Computed values

| Compound | Symmetry | Case | Functional | Remark | Result |
|---|---|---|---|---|---|
| HfB2 | P6/mmm | F(i) migration, in the fastest direction, within the (001) plane, under 1 bar each of HF and H2, as if the solution stayed dilute and no compound formed | r2SCAN+rVV10 + harmonic transition-state theory on rescaled r2SCAN geometries and vibrations | not checked against measurements | log10 permeability in atoms/(m·s) at 100 °C -80.3; log10 permeability in atoms/(m·s) at 400 °C -36.6; log10 permeability in atoms/(m·s) at 800 °C -16.3 |
| the product complex of the gas-phase ligand exchange WOF4 + In(CH3)3 → WO(CH3)F3 + In(CH3)2F | - | singlet | ωB97X-V | - | W–F distance (bond broken in the reaction) 2.16 Å; tungsten-fluorine bond order from Mayer analysis for the bond that the reaction breaks 0.38; In–C distance (bond broken in the reaction) 4.90 Å; indium-carbon bond order from Mayer analysis for the bond that the reaction breaks 0.00; W-C bond distance (bond that forms during the reaction) 2.11 Å; W-C Mayer bond order (bond formed by the reaction) 1.08 |
| amorphous In-Zn oxide (In:Zn = 1:1) | - | Zn atom (bonded to 4 O; 3.94 Å from the defect) at interstitial H (charge +1; as a hydroxyl; nearest metals In at 2.6 Å, In at 2.6 Å, In at 2.8 Å, Zn at 2.9 Å and Zn at 3.1 Å) | r2SCAN | such values missed their lab check; a learned potential made the glass | C_Q(⁶⁷Zn) 31.6 MHz; asymmetry ηQ of the quadrupole coupling tensor 0.48 |
| vapor-phase ligand metathesis of MoH3Cl2 with AlH3 giving MoH4Cl and AlH2Cl | - | - | collision-limit rate theory on PW6B95-D3(BJ)//ωB97X-D3(BJ) | not checked against measurements; no saddle was found, and the real rate may be far lower; the pair may lose H2 instead; one step's saddle wasn't found in DFT; the pair may be trapped as a complex | log10 k∞ at 100 °C (upper limit, k∞ in cm³ molecule⁻¹ s⁻¹) -9.4; log10 k∞ at 200 °C (upper limit, k∞ in cm³ molecule⁻¹ s⁻¹) -9.3; log10 k∞ at 300 °C (upper limit, k∞ in cm³ molecule⁻¹ s⁻¹) -9.3; log10 k∞ at 400 °C (upper limit, k∞ in cm³ molecule⁻¹ s⁻¹) -9.3 |
| RhAl | Pm-3m | Zr(Al) defect | r2SCAN | not checked against measurements | dissolution energy of Zr with elemental bulk Zr and Al as reference states 1.08 eV |
| amorphous In-Ga-Zn oxide (In:Ga:Zn = 10:1:1) | - | O atom (bonded to 4 In; 3.42 Å from the defect) at an O vacancy (charge +2; the missing O was bonded to 2 In and 1 Zn; nearest metals Zn at 2.2 Å, In at 2.3 Å, In at 2.9 Å, Ga at 3.0 Å and In at 3.6 Å) | HSE06 on r2SCAN geometries | such values missed their lab check; a learned potential made the glass | ¹⁷O quadrupole coupling C_Q (eQV_zz/h) -4.14 MHz |
| trisilylamine adsorbate on a bare GaN(10-10) surface | - | coverage 1.01 per nm², intact | rev-vdW-DF2//r2SCAN+rVV10 | not checked against measurements; at best metastable, as a reacted form is lower in r2SCAN+rVV10 | E_slab+ads − E_slab − E_ads,free -0.99 eV |
| clean Ir(111) single-crystal surface | - | ordered monolayer of the thiol C11H24S (R-SH → RS* + ½ H2, R = undecyl), 3.93 molecules per nm², 1 per cell | optB88-vdW on rev-vdW-DF2 geometries | this kind of calculation missed its lab check; such changes were mostly too negative; noisy by about 0.05 eV | ΔWF upon coating -1.91 eV |
| gaseous WClBr4 | - | name: tetrabromochlorotungsten | G0W0@ωB97X-D3(BJ)//ωB97X-D3(BJ) | not checked against measurements | ionisation energy of occupied level 13, counted from the highest, degenerate levels grouped 13.8 eV; ionisation energy of occupied level 14, counted from the highest, degenerate levels grouped 13.8 eV; ionisation energy of occupied level 15, counted from the highest, degenerate levels grouped 13.8 eV; ionisation energy of occupied level 16, counted from the highest, degenerate levels grouped 15.0 eV; ionisation energy of occupied level 17, counted from the highest, degenerate levels grouped 23.8 eV; ionisation energy of occupied level 18, counted from the highest, degenerate levels grouped 24.5 eV |
| free-standing (011) slab of polar orthorhombic (Pca21) ZrO2 with 8 cation layers | - | polar axis c, bare | one-shot HSE06 on r2SCAN+rVV10 orbitals and geometries | not checked against measurements | total energy of the corresponding bulk phase relative to the bulk m-phase (P21/c) 62.4 meV per cation |
| m-HfO2 | - | C(O)–La(Hf) complex, on the O site with 3 Hf neighbours at a mean 2.08 Å, net spin 0 μB at charge +3 and 1 μB at charge +2 | HSE06 | it has rearranged away from the named sites; the host also self-traps holes; such energies were too low in their lab check | vertical emission energy for radiative hole capture at charge state +2 1.53 eV; vertical absorption energy for exciting a valence band electron to the defect at charge +3 4.35 eV |
| reactant complex of the gas-phase abstraction Ni(dmap)2 + OH → Ni(CH3N(CH2)CH2CH(CH3)O)(dmap) + H2O | - | doublet; dmap: 1-dimethylamino-2-propoxide | r2SCAN-D4//ωB97X-D3(BJ) | not checked against measurements | ΔH_298 with respect to the isolated reactants -186.3 kJ/mol |
| reaction of Nb(CH3)3Cl2 with N2H4 to form Nb(NH2NH)(CH3)2Cl2 and CH4 in the gas phase | - | - | transition-state theory with Eckart tunneling on PW6B95-D3(BJ)//ωB97X-D3(BJ) | the same calculation in ωB97M-V missed its lab check on rates | log₁₀ of the rate coefficient in cm³ molecule⁻¹ s⁻¹ at 100 °C in the high-pressure limit -17.6; log₁₀ of the rate coefficient in cm³ molecule⁻¹ s⁻¹ at 200 °C in the high-pressure limit -17.2; log₁₀ of the rate coefficient in cm³ molecule⁻¹ s⁻¹ at 300 °C in the high-pressure limit -16.9; log₁₀ of the rate coefficient in cm³ molecule⁻¹ s⁻¹ at 400 °C in the high-pressure limit -16.6 |
| amorphous oxide with a metal composition of In:Ga:Zn = 2:1:3 | - | Zn atom (neighbours O at 1.88, 1.92, 2.10 and 2.11 Å; nearest metal Zn at 2.76 Å; 2.46 Å from the defect) at interstitial H (charge +1; as a hydroxyl; nearest metals Zn at 2.4 Å, Zn at 2.5 Å, Zn at 2.6 Å, Ga at 2.9 Å and Zn at 3.2 Å) | r2SCAN | such values missed their lab check; a learned potential made the glass; includes a lasting rearrangement of the glass | C_Q(⁶⁷Zn) -33.3 MHz; asymmetry ηQ of the quadrupole coupling tensor 0.55 |
| gas-phase abstraction Ru(dmbd)(CO)3 + O → Ru(CH3C(CH2)C(CH2)CH2)(CO)3 + OH | - | dmbd: 2,3-dimethylbutadiene | transition-state theory with Eckart tunneling on ωB97M-V//ωB97X-D3(BJ) | not checked against measurements; in ωB97M-V at 300 °C it's limited by collisions, so only an upper bound; overstated, as the saddle lies below the reactants; the pair may be trapped as a complex | log₁₀ of the rate coefficient in cm³ molecule⁻¹ s⁻¹ at 100 °C in the high-pressure limit -9.2; log₁₀ of the rate coefficient in cm³ molecule⁻¹ s⁻¹ at 200 °C in the high-pressure limit -9.2; log₁₀ of the rate coefficient in cm³ molecule⁻¹ s⁻¹ at 300 °C in the high-pressure limit -9.2; log₁₀ of the rate coefficient in cm³ molecule⁻¹ s⁻¹ at 400 °C in the high-pressure limit -9.1 |
| W | Pm-3n | Ag(W) defect, the lowest of the inequivalent sites | optB86b-vdW on r2SCAN geometries | not checked against measurements | dissolution energy of Ag, referenced to bulk Ag 2.04 eV |
| Rh(111) + 24.1 O/nm² (adsorbed on the bare surface) | - | reaction 1/2 O2(g) → O(surface), 0.75 nm² cell | RPBE//r2SCAN+rVV10 | r2SCAN+rVV10 missed its lab check; a rebuilt layer, which a real surface needn't reach; r2SCAN+rVV10's magnetism here may be an artefact | mean energy of reaction for building up this coverage from zero -0.80 eV; mean ΔE_rxn from 16.1 nm⁻² up to this coverage -0.86 eV |
| Si0.5Ge0.5(100)-(2×1) with one H per dimer atom, at an adsorbed HF amount of 3.3 nm⁻² | - | 1.23 nm² cell | r2SCAN+rVV10 | a rebuilt layer, which a real surface needn't reach; from a provisional projection; one random arrangement of the alloy | mean ICOHP per H–Si bond, added H with 1 Si neighbours -6.09 eV; mean H-Si bond order (ICOBI) for added H bonded to 1 Si 0.91 |
| unsupported 6-cation-layer ZrO2 (101) slab cleaved from the tetragonal P42/nmc phase | - | indexed on a 3.6 × 3.6 × 5.2 Å cell, with 2 H2O taken up on each face, doped with 2 Al for Zr and 1 O vacancy per 45 Å² cell, dopants in the outermost cation layer | LDA on r2SCAN+rVV10 geometries | the same calculation in r2SCAN+rVV10 missed its lab check; includes a lasting rearrangement of the host; the doped film is only metastable with the dopants in the middle | Al segregation energy with respect to the middle of the slab (negative values favor segregation) -1.066 eV per Al |
| indium zinc oxide (amorphous, 2 In per 1 Zn) | - | O atom (of a hydroxyl; neighbours Zn at 1.98 Å (which has 4 O), In at 2.23 Å (6 O), In at 2.27 Å (6 O); H at 0.969 Å; 0.97 Å from the defect) at an O vacancy holding two H (charge +2; as one H on metal and a hydroxyl; the missing O was bonded to 3 In and 1 Zn; nearest metals In at 2.1 Å, In at 2.1 Å, In at 2.6 Å, Zn at 2.9 Å and In at 3.2 Å) | LAK on r2SCAN geometries | such values missed their lab check; a learned potential made the glass | ¹⁷O quadrupole coupling C_Q (eQV_zz/h) -6.22 MHz; asymmetry ηQ of the quadrupole coupling tensor 0.18 |
| ZnO | - | Mg(Zn)–Sn(Zn) complex, charge +1, spin 1/2, about Cs symmetry, nucleus: Zn with 4 O at 1.94 to 2.04 Å, 3.31 Å from the atom with the most spin, mean of 2 alike | HSE06 | probably depends on the cell's size | zinc-67 nuclear quadrupole coupling constant (NQCC) 14.0 MHz; asymmetry of the EFG tensor 0.36; spin density integrated over the atom's Voronoi cell 0.012 electrons; l = 0 projected spin population in the atom's PAW sphere 0.004 electrons; site-projected net spin of p character (PAW sphere) 0.001 electrons |
| MoC | P-6m2 | cleavage on the (0001) plane, WC-type structure, cut between atomic planes 1.41 Å apart, with Mo outermost on one side and C on the other | PBEsol on rescaled r2SCAN geometries | not checked against measurements | relaxed cleavage energy (sum over both faces, 1×1 cell) 9.83 J m-2; rigid decohesion energy (sum over both surfaces, no relaxation) 11.86 J m-2; σ_max of the rigid traction–separation curve (estimated at the r²SCAN peak position) 89.8 GPa |
| Sc–O bond cleavage in the scandium silicate cluster model Sc(OH)2(H2O)–OSi(OH)3 by aqueous H2O2 with the reagent's O–O bond left intact | - | 3 further explicit waters, etchant at 1 mol/L, a path on which the metal first binds the new group | ωB97M-V/SMD//B3LYP-D4 | this method missed its lab check; includes the metal's uptake of water; the metal may hold too few waters; forms with a further bridge, which can be much lower, were left out | free-energy change from the separated reactants to the third intermediate at 25 °C (scissile bond intact, incoming non-water group coordinated to the metal) -25.0 kJ/mol; fourth transition-state free energy with respect to infinitely separated reactants (scandium–oxygen bond cleavage, 25 °C) -11.5 kJ/mol; Gibbs energy ΔG of the post-reactive complex relative to the reactants at infinite separation (25 °C) -39.0 kJ/mol |
| a single Ta adatom on Ru(0001) under 1.5% of biaxial compression | - | - | r2SCAN+rVV10 | - | adatom–Ru bond length (shortest) at the most stable site 2.38 Å; Δz from the clean surface's topmost atom, at the most stable binding site 1.83 Å; q_Bader at the most stable adsorption site 0.88 e; adatom local spin magnetic moment, magnitude, by Hirshfeld analysis at the energetically most favorable site 0.00 μB; hcp-hollow energy minus fcc-hollow energy -0.444 eV |
| a-Al2O3 terminated by OH at an areal density of 7.2 nm⁻² | - | band of the Si-O stretch of O bonded to Al and Si (mixed with the Al-O stretch of O bonded to Al and Si; one mode per cell) at the reacting site after the step O-H* + SiMe3(NMe2) → O-SiMe3* + HNMe2, 1.1 nm² cell | r2SCAN+rVV10 | one small patch, and a learned potential made the glass; the product may have lower forms | assigned motion's contribution to the vibrational band 61 % |
| SiH3CH3 adsorbed on Si-terminated Mo3Si(110) precovered with 8.9 Si per nm² | - | 1.35 nm² cell | rev-vdW-DF2 | this method missed its lab check on clean surfaces | chemisorption or physisorption energy (negative if bound) -0.38 eV |
| bilayer of GaSe-type GaInS2 (S-Ga-In-S from the bottom) on GaSe in AbbA CaaC stacking | - | sites lettered from the bottom, anions in capitals, strained to a common lattice | HSE06-D3(BJ) on r2SCAN+rVV10 geometries | not checked against measurements | electrostatic potential difference (vacuum above minus vacuum below) -404.8 mV |
| amorphous oxide with a metal composition of In:Ga:Zn = 5:1:6 | - | O atom (neighbours Zn at 1.94 Å (which has 4 O), Zn at 1.94 Å (4 O), In at 2.14 Å (6 O); 3.61 Å from the defect) at an O vacancy (charge 0; the missing O was bonded to 1 In and 3 Zn; nearest metals In at 1.8 Å, Zn at 1.9 Å, Zn at 2.1 Å, Zn at 2.7 Å and Zn at 3.7 Å), 1 eV broadening, energy scale calibrated to ZnO's measured peak | r2SCAN with a full core hole | not checked against measurements; a learned potential made the glass | maximum cross-section σ_max of the 1st of 4 O K-edge absorption peaks 0.97 Mb; peak absorption cross section at the oxygen K edge (2nd peak out of 4) 0.68 Mb; O K-edge NEXAFS cross section at the 3rd of 4 maxima 0.42 Mb; absolute height of the 4th of 4 oxygen K-edge XAS peaks 0.46 Mb |
| trigonal YOF | - | C(i) defect | DD-RSH-CAM | this charge state isn't settled | d_min(C–O), q = -1 1.36 Å; d_min(C–O), q = -2 1.45 Å; d_min(C–Y), q = -4 2.18 Å |
| gas-phase dissociative ionization e⁻ + LaCl3(PMe3) → LaCl2(PMe3)⁺ + Cl + 2 e⁻ | - | - | B2GP-PLYP-D3(BJ)//ωB97X-D3(BJ) | not checked against measurements | 0 K thermochemical threshold energy 10.57 eV |
| Ni2Al3 | P-3m1 | vacancy-mediated migration of K, on Al's site, paired with a vacancy of Al | r2SCAN | not checked against measurements; an upper bound; activation energies built on it missed their lab check | migration energy in the (001) plane 3.70 eV; upper limit on the migration energy for diffusion in all three dimensions 4.37 eV |
| sphalerite-type ZnS with Mg occupying 33.3% of the cation sublattice | - | stress-free, one quasi-random Zn32Mg16S48 cell | PBEsol | not checked against measurements | total energy relative to the wurtzite structure 0.7 meV per formula unit |